cubic ZrPtCuAl [F-43m] | r2SCAN | lattice parameter a 6.335 Å
tetragonal VNi5In [P4/mmm], Zn_Ni (10-fold site), 1 out of 20 | r2SCAN | lattice parameter a 3.499 Å | c-axis length 7.487 Å | average distance from the dopant site to its 10 nearest neighbors 2.559 Å | relative variation of the volume per atom 1.146 %
hexagonal Zr3Ti3CoSe2 [P-62m], Cl_Se, dopant: Cl, 16.7% | HSEsol | density of states within about 0.4 eV of the Fermi energy 0.478 states/eV per atom
hexagonal Mg3Y3IrPt2 [P-62m] | r2SCAN+D3(BJ) | formation enthalpy -0.91 eV/atom
orthorhombic NbWMo4 [Cmm2] | MACE-MPA-0 (machine-learned potential) | bulk modulus B0 302 GPa
TiTaCu [P4/nmm] | MACE-MPA-0 (machine-learned potential) | elastic stiffness constant C44 64.30 GPa | Poisson's ratio νH in the Hill approximation 0.358 | longitudinal sound velocity vl (polycrystalline) 4.713 km/s | shear sound speed (polycrystalline) 2.219 km/s | Debye temperature ΘD from the average sound velocity 296.7 K
Sr5Mg [P-62m] | r2SCAN | volume per atom 49.3 Å3/atom
orthorhombic Rh2Ir3Pt3 [C222] | HSE06 | volume per atom 14.2 Å3/atom
trigonal La2GeI2 [P-3m1], freestanding sheet, thickness 1 layer | PBEsol+D3 | me* 0.20 mₑ
BaLaNiO4 [Cmcm] | r2SCAN | formation enthalpy -2.60 eV/atom
La3Ta2N6, (101) slab, about 12 Å thick, with antimony in place of the outermost tantalum | r2SCAN | work function Φ 3.85 eV
tetragonal YNpH4 [P4/mmm] | r2SCAN (remark: doubtful: the cells may be in different spin or electronic states, so their differences needn't come from the stated change) | density of states within about 0.4 eV of the Fermi energy 0.444 states/eV per atom | spin polarization near EF 41.60 % | highest spin moment of any atom 3.086 Bohr magnetons | energy of mixing ΔE_mix (reference states: NpH2 and YH2, both in space group Fm-3m) -11.56 meV/atom
tetragonal NbIr2 [I4_1/amd], (001) surface plane, 6.0 Å thin film | r2SCAN | mean nearest-neighbour distance 2.721 Å | geometric slab thickness excluding atomic radii 3.888 Å | closest atom–atom distance 2.705 Å
rhombohedral Bi2S2Te [R-3m], freestanding sheet, thickness of 3 layers | r2SCAN+rVV10 | energy of cleavage 0.30 J m-2
hexagonal YAu2Al3 [P6/mmm] | vdW-DF2 | density of states within about 0.4 eV of the Fermi energy 0.285 states/eV per atom
NbSnS2Se2 [P-3m1], Bi substituting for Sn, 1 in 4 | r2SCAN+SOC (remark: doubtful: it includes the strain energy of another functional's geometry) | substitution energy 1.76 eV
hexagonal MnS2 [P6_3mc], freestanding sheet, thickness 1 layer | r2SCAN+rVV10 | formation enthalpy -0.80 eV/atom
monoclinic WSSe [Pm], freestanding sheet, thickness of 4 layers | rVV10 | direction-averaged hole mass mh (harmonic mean) 0.814 mₑ
orthorhombic Ni3P [Cmcm], (001) surface plane, 9.9 Å thin film | r2SCAN+rVV10 | density of states within about 0.2 eV of the Fermi energy 0.577 states/eV per atom
TiNbF6 [Fm-3m], neutral Ti interstitial, 32-atom cell, from the pure elements | PET-OMat-S (machine-learned potential) | defect formation energy 4.41 eV
tetragonal Ir3Zn [I4/mmm], (100) surface plane, 9.6 Å thin film | HSE06 (remark: doubtful: it includes the strain energy of another functional's geometry) | surface formation energy 2.79 J m-2
trigonal CsKCd2Sb2 [P-3m1], (11-20) surface plane, 9.6 Å thin film | r2SCAN | surface formation energy 0.38 J m-2
orthorhombic SrCa3Au8Al4 [Imm2] | PET-OMat-S (machine-learned potential) | volume per atom 22.3 Å3/atom
Ru2PtGa3 [Cmmm] | PBEsol (remark: without LO-TO splitting) | top zone-centre optical mode 246 cm-1